formula, symmetry, functional, calculated E_g [eV]
Ni8Co, I4/mmm, optB86b-vdW, 0.00
Sn2Ir2LaCa, P4mm, r²SCAN, 0.00